First-principles data

compound & system & theory & remark & net s spin on the atom (in its PAW sphere) [electrons] & net p spin on the atom (in its PAW sphere) [electrons] \\
\hline
a-InGaZnO4 (low density, 5.53 g/cc) & O atom (neighbours Zn at 1.94 Å (which has 4 O), Zn at 1.97 Å (2 O), Ga at 1.97 Å (4 O), In at 2.15 Å (5 O); 3.28 Å from the defect) at an O vacancy holding one H (charge 0; as H on metal; the missing O was bonded to 1 In and 2 Zn; nearest metals Zn at 1.5 Å, Zn at 2.2 Å, In at 2.3 Å, Ga at 3.0 Å and Zn at 3.4 Å) & HSE06 on r²SCAN geometries & a learned potential made the glass; it may ionize in a larger cell; this form is never the stable one in HSE06 & 0.004 & 0.031 \\